Computed values

## gaseous Si(OMe)3(dmp)⁺, doublet, cation of: (3-dimethylaminopropyl)trimethoxysilane
ωB97X-D3(BJ) results
Hirshfeld charge of the silicon atom: 0.51 e
net charge of each methoxo ligand from Hirshfeld analysis: -0.10 e
Hirshfeld charge on the 3-dimethylaminopropyl ligand: 0.80 e
integrated spin density on the Si atom (Hirshfeld partitioning): 0.00
Hirshfeld spin population on each methoxy ligand: 0
Hirshfeld spin population on the 3-dimethylaminopropyl ligand: 0.98